First-principles data

compound & symmetry & case & theory & remark & result \\
\hline
tetragonal TaPt4 & I4/m & (101) surface plane, 13.3 Å thick layer & LDA & - & near-Fermi-level density of states (DOS, window half-width ≈ 0.2 eV) 0.848 states/eV per atom \\
monoclinic Sn4S2OSe3Te2 & Pm & - & PBEsol & doubtful: it includes the strain energy of another functional's geometry & heat of formation -0.30 eV atom⁻¹ \\
monoclinic CoCu5Al4 & C2/m & - & PET-OMat-S (machine-learned potential) & - & heat of formation -0.15 eV atom⁻¹ \\
monoclinic KRuO3 & P2_1/c & - & MACE-MPA-0 (machine-learned potential) & - & lowest optical phonon frequency at Γ (imaginary shown as negative) 33.41 1/cm \\
LaAg4Al2 & I4/mmm & - & r2SCAN & - & calculated band gap E_g 0.00 eV \\
CsAuClF2 & C2/m & (010) surface, 9.8 Å film & HSE06 & - & electron affinity 4.18 eV \\
orthorhombic TiNi2Cu & Pmmn & (100) surface plane, 4.2 Å thick layer & HSE12s & - & near-Fermi-level density of states (DOS, window half-width ≈ 0.2 eV) 0.374 states/eV per atom \\
hexagonal TiMnGaC & P6_3mc & - & LDA & - & near-Fermi-level density of states (DOS, window half-width ≈ 0.4 eV) 0.634 states/eV per atom; spin polarisation near the Fermi level 2.87 % \\
Ba2SrMg & P4mm & neutral Ba vacancy (13-fold site), 32-atom cell & rVV10 & - & near-Fermi-level density of states (DOS, window half-width ≈ 0.4 eV) 1.418 states/eV per atom \\
hexagonal Y6PdBi2 & P-62m & (10-10) surface plane, 14.5 Å thick layer & HSE06 & - & calculated band gap E_g 0.00 eV \\
orthorhombic Cd2Zn3S2Se3 & Imm2 & Ga atom occupying a Zn lattice site (next to 2 S and 2 Se), on 1 of 9 sublattice sites & HSE06 & - & calculated largest energy gap near the Fermi level 1.684 eV; calculated electronic gap between occupied and empty levels 0.000 eV \\
CsLiCdSe2 & I-4m2 & - & N12 & - & effective mass of electrons 0.20 m0 \\